rev-vdW-DF2 on r2SCAN+rVV10 geometries run on amorphous SiO2 network, one H2O molecule (remark: the same calculation in r2SCAN+rVV10 missed its lab check on average over such films; a learned potential made the glass; in some cells what the saddle joins is unconfirmed, or the barrier is only a lower bound for its path, or the gas only turns or shifts at the saddle, or one of the path's saddles is unconfirmed, so the barrier may be too low, or the top is approximate, as no saddle converged, or a lower path may be missing) finished: median permeation barrier over 5 cells (highest point on the lowest-barrier path through the glass, relative to the free gas) = 0.22 eV, median migration energy Em of 5 model cells (deepest site to the peak of the lowest-barrier path across the glass) = 0.63 eV
optB88-vdW//rev-vdW-DF2 run on conversion of the ring species cyclo[C(CH2CH3)(SiH2)CHCHCHCH]* to cyclo[C(CH2CH3)(SiH)CHCHCHCH]* with release of H* onto Ni/Si-terminated NiSi(111) (remark: not checked against measurements; the surface itself rearranges) finished: ΔE of reaction with adsorbates at infinite separation = -0.71 eV
HSE06 on r2SCAN geometries run on amorphous InGaZnO4 generated with a cooling rate of 3 K/ps, O atom (bonded to 2 In and 2 Ga; 2.79 Å from the defect) at interstitial H (charge -1; as H on metal; nearest metals In at 1.8 Å, Ga at 1.9 Å, Ga at 2.5 Å, Ga at 2.8 Å and In at 3.8 Å) (remark: such values missed their lab check; a learned potential made the glass; usually not the lowest form at this charge; includes a lasting rearrangement of the glass) finished: ¹⁷O C_Q = -3.91 MHz
ωB97M-V/SMD//B3LYP-D4 with no outer waters run on the aqueous conversion of [WO(HO2)(H2O2)(O2)(OH)] (roughly pentagonal bipyramidal, singlet, ligand bound by 3 O and 2 OH, protonated at O and coordinated O ×2) to [WO(H2O2)(O2)2(H2O)] (pentagonal bipyramidal, singlet, ligand bound by 4 O and 1 OH, protonated at O and coordinated O), balanced by liquid water; ligand, in any protonation state: peroxide (remark: not checked against measurements) finished: standard free energy change ΔG° at 25 °C = 5.4 kJ/mol
r2SCAN run on interstitial C at the coincidence interface of B20 CoSi(001) with Ta-terminated WC-type TaN(0001), Γ = 1/1.54 atoms/nm², 8:21 interface supercell, twisted by 0°, TaN lattice strained -0.5% and -1.5% (remark: not checked against measurements; an idealized interface, with no sites tried inside the TaN; the host has moments that may be an artifact; the interface was relaxed in a higher electronic state; a lower, rearranged form isn't counted; the conductor would break within itself first) finished: free-surface segregation energy (interstitial, bulk CoSi reference, solute on the CoSi fracture face, negative = binding) = -2.79 eV
one-shot HSE06 on r2SCAN+rVV10 orbitals and geometries run on a free-standing (100) film of 4 cation layers cut from antipolar orthorhombic (Pbca) Hf0.5Zr0.5O2, indexed on a 10.0 × 5.2 × 5.1 Å cell, Hf and Zr in alternate planes, bare (remark: this method missed its lab check; the k-mesh can miss a band edge) finished: ionization energy from the bulk VBM averaged over both surfaces = 8.59 eV
r2SCAN run on N DB with two Si back bonds near the Si2N2O/(001) Si interface, 0.9 Å into the amorphous Si2N2O from interface 1, total charge -1, reaction: N-H + H in a bond of the channel → bare N + H2 (remark: one path at one site in one model; the bonds that change differ from those named; only H's modes are counted; not checked against measurements) finished: forward-barrier shift from zero-point motion with hydrogen = -0.182 eV, zero-point energy correction to the forward activation energy, with deuterium = -0.129 eV, ΔZPE of the reverse barrier with hydrogen = -0.025 eV, zero-point shift of the backward barrier, ²H = -0.018 eV, ΔE_ZPE (reaction, H) = -0.157 eV, zero-point vibrational energy (ZPVE) correction to the energy of reaction, deuterium case = -0.111 eV
ωB97M-V//PBE0-D3(BJ) run on gas-phase reaction Co(EtCp)2 → Co(EtCp) + EtCp (remark: not checked against measurements; a ground state's spin is unsure) finished: DH_298 (bond dissociation enthalpy) = 352.4 kJ/mol, reaction Gibbs free energy at 298 K and 1 bar = 286 kJ/mol, reaction Gibbs free energy at 500 K and 1 bar = 240 kJ/mol, reaction Gibbs free energy at 700 K and 1 bar = 195 kJ/mol
r2SCAN run on amorphous In-Ga-Zn-O (In:Ga:Zn = 5:1:3), O atom (bonded to 2 In, 1 Ga and 1 Zn; 2.85 Å from the defect) at an O vacancy holding one H (charge +1; as H on metal; the missing O was bonded to 3 In and 1 Ga; nearest metals Ga at 1.8 Å, In at 2.2 Å, In at 2.3 Å, In at 2.3 Å and In at 3.4 Å) (remark: not checked against measurements; a learned potential made the glass; without the cell's charged background, about 0.2 eV higher per unit of positive charge; with the core hole its sign may differ) finished: initial-state contribution to the O 1s binding energy shift from the average over O atoms in the defect-free film = 0.09 eV, initial-state O 1s core-level binding energy shift relative to the same atom in the defect-free structure = 0.05 eV
HSE06-D3(BJ)//r2SCAN+rVV10 with a CCSD(T) cluster correction run on otherwise Cl-covered Si(001)-2×1 with rebonded SB steps, reaction Cl* + H* → HCl(g) (recombinative desorption) at two neighbouring rebonded atoms at a step's foot (Ge-Cl and Ge-H), 4.73 nm² cell (remark: r2SCAN+rVV10 missed its lab check on barriers; a state with two lone dangling bonds may have a lower, spin-polarized form; the saddle may be that of another motion) finished: activation energy = 1.97 eV, Ea,rev (from adsorbed products) = 0.06 eV
optB88-vdW//rev-vdW-DF2 run on dissociation of adsorbed AlH3I into AlH3* and I* on Al-terminated θ-CuAl2(001) (remark: this method puts whole depositions too far uphill) finished: ΔE of reaction with adsorbates at infinite separation = 0.10 eV
transition-state theory on r2SCAN+rVV10 run on bare Cu(111) surface, tetrakis(dimethylamido)hafnium adsorbed on a full inhibitor layer of methanesulfonic acid (bound by MeSO3H → CH3SO3* + ½ H2; 5.4 per nm²), less one molecule per cell,, surface cell area 1.48 nm² (remark: not checked against measurements; the inhibitors move aside, over an unknown barrier; the reference layer relaxed to a lower form; with estimated vibrations) finished: Arrhenius desorption activation energy of the intact molecule at 250 °C = 1.17 eV, log10 of the prefactor of molecular desorption in s⁻¹ at 250 °C = 22.3, log10 of the molecular desorption rate constant in s⁻¹ at 150 °C = 8.4, log10 of the molecular desorption rate constant in s⁻¹ at 250 °C = 11.1, log10 of the molecular desorption rate constant in s⁻¹ at 350 °C = 12.8
transition-state theory on r2SCAN+rVV10 run on bare W(110) surface, Mo(CO)6 adsorbed on a full inhibitor layer of CF3COOH (bound by CF3COOH → C2OF3* + O* + ½ H2; 3.4 per nm²), surface cell area 1.48 nm² (remark: not checked against measurements; with estimated vibrations) finished: log10 of the molecular desorption rate constant in s⁻¹ at 150 °C = 12.9
RPBE+D4 run on interstitial H at the coincidence interface of Si-terminated CoSi2(111) with two sheets of graphene, 1 solute atom/1.10 nm², supercell matching 3:7 surface cells, rotation θ = 10.9°, ε(graphene) = 0.1%, 0.1% (remark: not checked against measurements; an idealized interface, with no sites tried inside the graphene) finished: segregation energy at the most stable site, relative to an interstitial site in bulk CoSi2 (negative = favourable) = -1.28 eV
r2SCAN run on c-BN, B-vacancy-assisted migration of B-site In, path: the lowest for long-range travel, charge -3 (remark: not checked against measurements) finished: Em = 3.43 eV
PBEsol run on polar orthorhombic Hf0.5Zr0.5O2 with Ti substituting for 6.25% of the cations, (001) thin film under -3% epitaxial strain, equal biaxial, one Hf15Zr15Ti2O64 SQS supercell, single-domain, Cartesian 1 along the longest lattice vector of the polar cell, 3 along +P with fluorite as the zero of polarization (remark: not checked against measurements; functionals disagree widely) finished: piezoelectric stress coefficient e33 = -0.35 C/m2
r2SCAN run on interstitial O in amorphous In-Ga oxide (In:Ga = 1:1), at a site where it rests at charge 0 as a peroxide ion, with O bonded to In at 2.24 Å, In at 2.39 Å, In at 2.63 Å, and O bonded to In at 2.13 Å, In at 2.17 Å, Ga at 2.34 Å, Fermi level at the conduction band minimum, against ½O2 (remark: a learned potential made the glass; not checked against measurements, and a related check on crystals missed; a single hole may be bound too weakly; one site in one model; a lower form of another sort isn't counted) finished: E_f (q = -1) = 0.12 eV
PBEsol ΔSCF on r2SCAN+rVV10 geometries run on hydroxylated rutile SnO2(110), with 4.7 terminal OH and 4.7 bridging OH per nm², O atom (in ClMoO2; bonded to Mo; accepting an H bond from O; one of 2 alike) of the adsorbed product of the step O-H* + MoO2Cl2 → O-MoO2Cl* + HCl, adsorbate coverage of 0.78 per nm² (remark: its lab check passed, but had no case like this; the product may have lower forms) finished: O 1s binding energy (referenced to the vacuum level of the adsorbate-free surface, calibrated to one measured line) = 535.97 eV, O 1s CLS relative to the substrate component = 0.03 eV
r2SCAN-D4//ωB97X-D3(BJ) run on gas-phase dissociative ionization e⁻ + Mo(vinyl)F5 → MoF5⁺ + C2H3 + 2 e⁻ (remark: not checked against measurements) finished: thermochemical reaction threshold ΔE(0 K) = 11.26 eV
HISS + transition-state theory with a kT/h prefactor run on a Si dangling bond (backed by two Si and one O) near the interface of HfO2 on Si(001), 0.4 Å into the Si from interface 1, the upper (001) face of Si against HfO2, total charge +1, reaction: among the atoms of Si-H + H in a bond of the channel, a step that breaks Si-H, Si-O and Si-H and forms Si-Si, Si-H, O-H and Hf-O (remark: one path at one site in one model; a more direct path may be much lower; not checked against measurements) finished: log10 of the ZPE-corrected forward rate constant in s⁻¹ at 125 °C = -26.0, log10 of the ZPE-corrected forward rate constant in s⁻¹ at 400 °C = -9.9, base-10 logarithm of the reverse rate constant (s⁻¹) including zero-point energy at 125 °C = -13.5, base-10 logarithm of the reverse rate constant (s⁻¹) including zero-point energy at 400 °C = -2.5
HSE06 (relaxed in HSE06) run on an interstitial O2 molecule in amorphous In-Ga-Zn oxide (In:Ga:Zn = 3:1:1), at a site beside a void where it rests at charge 0 as a triplet O2 molecule, with O bonded to no metal, and O bonded to no metal, Fermi level at the conduction band minimum, against O2 gas (remark: a learned potential made the glass; not checked against measurements, and a related check on crystals missed; without dispersion; one site in one model; includes a lasting rearrangement of the glass) finished: E_f (q = -1) = 0.82 eV, E_f (q = -2) = 0.36 eV
TASK run on oxygen vacancy near the a-HfO2/a-InGaZnO4 interface, distance to interface 2 = 6.5 Å, in a-InGaZnO4, nearest neighbors 1 × Ga, 1 × In, 1 × Zn (remark: one site in one model; a nearby site is lower; a lower state of another sort isn't counted; a lower structure may be missing; the same calculation in HSE06 missed its lab check) finished: (+2/0) charge transition level above the a-InGaZnO4 VBM = 1.14 eV
ωB97M(2)//PBE0-D3(BJ) run on gas-phase reaction TaI4 → TaI3 + I (remark: not checked against measurements) finished: reaction enthalpy ΔrH at T = 298 K = 308.2 kJ/mol
B2GP-PLYP-D3(BJ)//ωB97X-D3(BJ) run on gas-phase dissociative ionization e⁻ + RhCp(CO)(py) → RhCp(py) + CO⁺ + 2 e⁻, py: pyridine (remark: not checked against measurements) finished: thermochemical reaction threshold ΔE(0 K) = 15.39 eV
LAK on r2SCAN geometries run on a-In-Zn-O (cation ratio In:Zn = 1:3), H atom (neighbours Zn at 1.89 Å (which has 5 O), Zn at 2.18 Å (4 O); nearest O at 2.19 and 2.48 Å) with the most spin in its sphere at interstitial H (charge 0; as H on metal; nearest metals Zn at 1.9 Å, Zn at 2.2 Å, Zn at 2.7 Å, Zn at 2.7 Å and Zn at 2.9 Å) (remark: a learned potential made the glass; this form is never the stable one in HSE06) finished: s-channel spin population in the atom's projector augmented-wave sphere = 0.280 electrons
r2SCAN-D4//PBE0-D3(BJ) run on gas-phase reaction Si(OiPr)4 → SiH(OiPr)3 + Me2CO (remark: not checked against measurements) finished: one-step enthalpy of the transition state relative to the reactants at 298 K = 274.6 kJ/mol
r2SCAN run on B-Ta2O5 [C2/c], Na on Ta's site (remark: the spin is unsure; this charge state isn't settled) finished: Na local moment for q = +4 (PAW sphere) = 0.00 Bohr magnetons, Na local moment for q = -1 (PAW sphere) = 0.00 Bohr magnetons
ωB97M-V//ωB97X-D3(BJ) run on gas-phase ion-pair dissociation e⁻ + CF2BrI → CFBrI⁺ + F⁻ + e⁻ (remark: not checked against measurements) finished: thermochemical reaction threshold ΔE(0 K) = 9.28 eV
PBEsol on r2SCAN geometries run on amorphous SiBCN with 8% H and one added Mo atom, ground-state site in each structural model, averaged over models (remark: not checked against measurements; the glass is a bond-switching model; charge or spin leaves the guest in some cells; the guest binds to a flaw of the glass in some cells; this method may prefer other sites; a charge between them is left out, as it didn't stay on the guest; inside a band) finished: (4+/2+) thermodynamic transition level above the valence band edge = -0.43 eV
optB88-vdW//r2SCAN+rVV10 run on OH-terminated amorphous TiO2 (4.1 OH nm⁻²), reaction C5H7O2* + H2O → Hacac + OH* at a full inhibitor layer of acetylacetone (enol) (bound by Hacac + OH* → C5H7O2* + H2O; 2.0 per nm²), surface cell area 1.46 nm² (remark: r2SCAN+rVV10 missed its lab check on layers' densities and losses; one patch of a glass that a learned potential made) finished: activation energy from the adsorbed state = 0.69 eV, saddle-point energy relative to the isolated reactants = -0.02 eV, reaction energy to the adsorbed products, relative to the separated reactants = -0.09 eV, reaction energy between isolated reactants and isolated products = 0.88 eV, reaction energy for desorption of the gaseous product = 0.97 eV
r2SCAN+rVV10//rev-vdW-DF2 run on Ta((CH3)3CN)(N(CH3)2)3 adsorbed on Al-terminated Al3Ta(110) precovered with 15.1 H per nm², 1.86 nm² cell (remark: the same calculation in rev-vdW-DF2 missed its lab check on clean surfaces; it binds differently on the clean surface) finished: ΔE_ads relative to the clean surface (positive = weaker adsorption) = 1.59 eV
ωB97M-V/SMD//B3LYP-D4 with 12 explicit outer waters run on ionization equilibrium [SbCl(OH)2] + H2O ⇌ H⁺ + [SbCl(OH)3]⁻ in water (remark: this method missed its lab check; the method's mean absolute error on like measurements is 1.6 log units) finished: pKa value at 25 °C = 2.1, standard reaction free energy ΔG° at 25 °C = 12.0 kJ/mol